Simulation summary

Within r²SCAN, an O atom (bonded to 4 In; to 3 In and 1 Zn without the defect; 2.35 Å from the defect) at an O vacancy holding one H (charge -1; as H on metal; the missing O was bonded to 3 In and 1 Zn; nearest metals Ga at 1.7 Å, In at 1.7 Å, In at 2.5 Å, In at 2.9 Å and Zn at 3.2 Å) in amorphous mixed oxide of indium, gallium and zinc in the atomic proportions 4:1:1 (remark: such values missed their lab check; a learned potential made the glass; metals trap two of the electrons, and in HSE06 such forms are almost never as stable as charge +1) is found to have a quadrupole coupling C_Q of ¹⁷O of -2.21 MHz and a field-gradient asymmetry η of 0.61. Within r²SCAN, an O atom (bonded to 3 In and 1 Zn at 2.01 to 2.31 Å) in amorphous In-Ga-Zn oxide (In:Ga:Zn = 3:1:2) (defect-free, quenched sample 1) (remark: such values missed their lab check; a learned potential made the glass) is found to have a quadrupole coupling C_Q of ¹⁷O of -2.42 MHz and a field-gradient asymmetry η of 0.77. Within HSE06 on r2SCAN geometries, an O atom (bonded to 3 In; 2.09 Å from the defect) at an O vacancy holding two H (charge +2; as one H on metal and a hydroxyl; the missing O was bonded to 1 In, 1 Ga and 2 Zn; nearest metals Ga at 1.8 Å, Zn at 2.1 Å, In at 2.3 Å, Zn at 2.5 Å and Zn at 3.3 Å) in melt-quenched amorphous InGaZnO4 (quench rate 270 K/ps) (remark: such values missed their lab check; a learned potential made the glass) is found to have a quadrupole coupling C_Q of ¹⁷O of 4.69 MHz. An O atom (bonded to 1 In and 2 Zn; 3.95 Å from the defect) at interstitial H (charge +1; as a hydroxyl; nearest metals Zn at 2.6 Å, In at 2.7 Å, In at 2.7 Å, In at 2.9 Å and Zn at 2.9 Å) in amorphous mixed oxide of indium, gallium and zinc in the atomic proportions 5:1:6 was studied in LAK on r2SCAN geometries (remark: such values missed their lab check; a learned potential made the glass), where its quadrupole coupling C_Q of ¹⁷O equals -2.28 MHz. Within r²SCAN, an O atom (bonded to 3 In; 3.96 Å from the defect) at an O vacancy holding two H (charge 0; as two H on metals; the missing O was bonded to 4 In; nearest metals In at 2.1 Å, In at 2.4 Å, In at 2.7 Å, In at 2.8 Å and In at 3.5 Å) in In2O3 with an amorphous structure (remark: such values missed their lab check; a learned potential made the glass; includes a lasting rearrangement of the glass) is found to have a quadrupole coupling C_Q of ¹⁷O of 4.76 MHz and a field-gradient asymmetry η of 0.64. Within LAK on r2SCAN geometries, an O atom (bonded to 1 In, 1 Ga and 1 Zn; 3.94 Å from the defect) at an O vacancy (charge +2; the missing O was bonded to 3 In; nearest metals In at 2.2 Å, In at 2.9 Å, In at 3.0 Å, Zn at 3.1 Å and Ga at 3.6 Å) in amorphous mixed oxide of indium, gallium and zinc in the atomic proportions 2:1:2 (remark: such values missed their lab check; a learned potential made the glass) is found to have a quadrupole coupling C_Q of ¹⁷O of 5.54 MHz. An O atom (bonded to 1 Ga and 3 Zn at 1.88 to 2.16 Å) in amorphous mixed oxide of indium, gallium and zinc in the atomic proportions 1:3:6 (defect-free, quenched sample 2) was studied in HSE06 on r2SCAN geometries (remark: such values missed their lab check; a learned potential made the glass; the sign means little, as η is near 1), where its quadrupole coupling C_Q of ¹⁷O equals -2.12 MHz. Within LAK on r2SCAN geometries, an O atom (bonded to 2 Ga and 1 Zn at 1.85 to 2.04 Å) (the lower in coupling of 2 such) in amorphous In-Ga-Zn oxide (In:Ga:Zn = 1:3:2) (defect-free, quenched sample 7) (remark: such values missed their lab check; a learned potential made the glass) is found to have a quadrupole coupling C_Q of ¹⁷O of 3.84 MHz. An O atom (bonded to 1 In, 1 Ga and 2 Zn; 2.91 Å from the defect) at interstitial H (charge +1; as a hydroxyl; nearest metals Zn at 2.2 Å, Ga at 2.4 Å, Zn at 2.4 Å, In at 2.6 Å and In at 2.8 Å) in amorphous mixed oxide of indium, gallium and zinc in the atomic proportions 2:1:1 was studied in r²SCAN (remark: such values missed their lab check; a learned potential made the glass; the sign means little, as η is near 1), where its quadrupole coupling C_Q of ¹⁷O equals 2.72 MHz and its field-gradient asymmetry η equals 0.95. An O atom (bonded to 4 In; 3.76 Å from the defect) at an O vacancy holding one H (charge -1; as H on metal; the missing O was bonded to 3 In; nearest metals In at 1.8 Å, In at 2.0 Å, In at 2.5 Å, Zn at 2.6 Å and In at 3.6 Å) in amorphous In-Ga-Zn oxide (In:Ga:Zn = 3:1:1) was studied in LAK on r2SCAN geometries (remark: such values missed their lab check; a learned potential made the glass; metals trap two of the electrons, and in HSE06 such forms are almost never as stable as charge +1; the sign means little, as η is near 1), where its quadrupole coupling C_Q of ¹⁷O equals -2.81 MHz. Within HSE06 on r2SCAN geometries, an O atom (bonded to 4 Zn at 1.89 to 2.08 Å) in amorphous mixed oxide of indium, gallium and zinc in the atomic proportions 1:1:4 (defect-free, quenched sample 4) (remark: such values missed their lab check; a learned potential made the glass) is found to have a quadrupole coupling C_Q of ¹⁷O of 2.15 MHz. Within LAK on r2SCAN geometries, an O atom (bonded to 2 In and 2 Zn; 2.65 Å from the defect) at interstitial H (charge +1; as a hydroxyl; nearest metals Zn at 2.3 Å, In at 2.6 Å, In at 2.7 Å, In at 2.8 Å and In at 2.9 Å) in amorphous mixed oxide of indium, gallium and zinc in the atomic proportions 5:1:3 (remark: such values missed their lab check; a learned potential made the glass; the sign means little, as η is near 1) is found to have a quadrupole coupling C_Q of ¹⁷O of 2.53 MHz.